How well do first-principles methods describe ThPd2B2C (I4/mmm)?

Superconducting temperature
- calculated, anisotropic Eliashberg theory in PBEsol: 12 K
- calculated, isotropic Eliashberg theory in PBEsol: 10 K
- expt.: 14.5 K (LuNi2B2C type)
- expt.: 14 K

Band gap
- calculated, r2SCAN meta-GGA: 0.00 eV
- expt.: 0 eV (LuNi2B2C type, a metal, no gap)